1. Cu2HgTiSe2Te2 (Fmm2): r²SCAN+rVV10 E_form -0.41 eV per atom